Computed values

crystal & space group & case & functional & remark & result & observed \\
\hline
InAl4P3As2 & R3m & neutral Al vacancy (site 1 of 4), 40-atom cell, from the pure elements & GGA-PBE & doubtful & energy of formation 3.91 eV & - \\
(11-20) wurtzite GaP surface & - & d_slab = 5.7 Å & RPBE+D3 & doubtful: it includes the strain energy of another functional's geometry & E_surf 0.91 J m-2 & GaP (zinc-blende, F-43m): surface energy = 1.9 J/m² ((110) face) \\
ordered PtS0.25Se1.5Te0.25 & P3m1, No. 156 & point defect As_Se (site 3 of 6), 1-in-24 replacement & optB88-vdW & - & N(E) within ~0.4 eV of EF 0.264 states/eV per atom & - \\
ordered MgSn0.25Ge0.25Si0.5N2 & P1, No. 1 & point defect Mg_Si^× (site 2 of 2), 32-site supercell & LDA & - & computed largest gap near EF 2.939 eV; computed gap between the highest occupied and lowest unoccupied levels 0.000 eV & - \\
ordered In0.5Al1.5O3 & R3, No. 146 & point defect N_O (4-fold site), 8.33% N-doped & LDA & - & net spin magnetic moment per cell 0.998 Bohr magnetons; max. atomic spin moment ms 0.484 Bohr magnetons & - \\
ZnSnPAs & Cc & - & PET-OMAD-S (machine-learned potential) & - & lowest optical phonon frequency at Γ (imaginary shown as negative) 65.55 cm-1 & - \\
IrRu2Fe6Ni3 intermetallic & Cmmm, No. 65 & - & GGA-PBEsol & - & max. atomic spin moment ms 2.282 Bohr magnetons & - \\
Ti3Al & P63/mmc & - & GGA-PBEsol & - & unit-cell parameter a 5.687 angstrom; c-axis lattice parameter 4.604 angstrom & a = 5.775, c = 4.638 Å (α2 (DO19)) \\
titanium hafnium niobium carbide (TiHfNbC3) & P3m1, No. 156 & - & GGA-PBE & - & c33 499.9 GPa; c44 205.2 GPa; isotropic Poisson ratio (VRH) 0.200 & - \\
zinc tin oxide (ZnSnO3) & C2/m, No. 12 & (001) facet, d_slab = 11.6 Å & GGA-PBE & - & E_vac − E_CBM 6.00 eV & - \\
(110) L10 PdNi surface & - & d_slab = 11.5 Å & GGA-PBE & - & N(E) within ~0.2 eV of EF 1.666 states/eV per atom; DOS spin polarization near EF -77.27 %; max. atomic spin moment ms 0.869 Bohr magnetons & - \\
(11-20) Mg2PBr surface & R3m, No. 160 & d_slab = 12.7 Å & GGA-PBE & - & mean distance to the closest neighbouring atom 2.482 angstrom; slab thickness d between the centres of the outermost atoms 11.35 angstrom; minimum nearest-neighbour distance 2.372 angstrom & - \\